Computed values

Formula, Space group, Method, Calculated least direct gap [eV], Calculated band gap with spin-orbit coupling [eV], Density [g/cm³], Energy above competing phases [meV/atom]
monoclinic ZnCu₂GeO₄, P2/c, HSE06, 2.26, 2.13, 6.13, 27